When BaIrSiO6 in P312 (+2% uniaxial strain along [11-20]) is calculated with HSE06, the magnetic moment per atom is 0.3 Bohr magnetons per atom.